Calculated properties

1. NH2NH adsorbed on Rh(211) precovered with 1.7 (Cp) per nm², 1.78 nm² cell: rev-vdW-DF2 (remark: the search may have missed a lower arrangement of the layer) shortest adsorbate-to-substrate N–Rh bond distance 2.04 Å, intramolecular N–H bond length of the adsorbed species 1.03 Å, internal N-N bond length of the adsorbate 1.43 Å